formula; space group; theory; high-frequency dielectric constant (HSE06)
tetragonal Be2CaN2; #140; HSE06, on the structure from r2SCAN; 4.54